DFT results

formula & space group & system & method & remark & result \\
\hline
HfV$_{4}$Mo$_{3}$ & P4/mmm & - & GGA-PBEsol & - & incompressibility 205 GPa \\
Mg$_{2}$Ge$_{2}$As$_{3}$P & C2 & - & PET-OMAD-S (machine-learned potential) & - & incompressibility 57 GPa \\
K$_{2}$FeGeTe$_{4}$ & I-42m & +1% uniaxial deformation along [001] & M06-SX & doubtful: the cell isn't fully relaxed & largest on-site spin moment 3.647 μ_B; strain energy 1.237 meV per atom; uniaxial stress (+ tensile, − compressive) 0.644 GPa \\
Ge3Si5 & P-4m2 & +3.6% biaxial strain in the (110) plane & GGA-PBEsol & - & strain energy 24.30 meV per atom; avg. in-plane stress (+ = tension) 4.803 GPa \\